Calculated properties

formula & space group & case & functional & remark & result \\
\hline
AuIn & P63/mmc & (10-10) surface, 3.7 Å film & r²SCAN+SOC & doubtful & density of states within about 0.2 eV of the Fermi level 0.437 states/eV per atom \\
Ag$_{2}$Pt & P2/m, No. 10 & - & r²SCAN+SOC & - & density of states within about 0.4 eV of the Fermi level 0.398 states/eV per atom \\
(11$\bar{2}$0) Bi$_{2}$Y$_{3}$S surface & P$\bar{3}$m1, No. 164 & t$_{film}$ = 8.4 Å & HSE06 & - & theoretical band gap 0.0 eV \\
Mg2RuPt9 & P4/mmm & Pd substituting for Ru, 1 in 4 & PBEsol & doubtful & substitution energy -0.5 eV \\
(11$\bar{2}$0) Al$_{2}$GaAs$_{3}$ surface & P3m1, No. 156 & t$_{film}$ = 8.0 Å & PBEsol+D3 & - & ionization energy 5.2 eV \\
Sb$_{2}$SeTe$_{2}$ & P$\bar{1}$, No. 2 & nanosheet, 2-layer-thick film & LAK & - & ionization energy 4.8 eV \\
delta′-NbN & P63/mmc & - & HSE06 & - & density of states within about 0.4 eV of the Fermi level 0.143 states/eV per atom \\
Ga$_{2}$Pd$_{6}$Sc & C2/m, No. 12 & - & r²SCAN & - & volume 15 Å³/atom \\
(100) NiV$_{8}$ surface & I4/mmm, No. 139 & t$_{film}$ = 8.7 Å & HSE06 & - & theoretical band gap 0.0 eV \\
InZnCa & P31m, No. 157 & Ga at the Zn position, 1-in-9 replacement & r²SCAN+rVV10 & - & density of states within about 0.4 eV of the Fermi level 0.496 states/eV per atom \\
FeIrCaGe$_{2}$ & I$\bar{4}$m2, No. 119 & - & PBEsol+DMFT & - & largest lasting moment of a d shell in the paramagnet 1.366 μB; largest instantaneous moment of a d shell 2.107 μB \\
Zr$_{4}$N$_{5}$ & C2/m, No. 12 & - & PET-MAD-S 1.6 (machine-learned potential) & without LO-TO splitting & highest zone-center phonon frequency 678 cm-1 \\